DFT results

| Formula | Functional | Isotropic average of the lattice thermal conductivity tensor at room temperature [W m-1 K-1] | Direction-averaged lattice contribution to the thermal conductivity at room temperature with every element isotopically pure [W m-1 K-1] |
|---|---|---|---|
| rock-salt strontium selenide | PBEsol | 15.21 | 16.21 |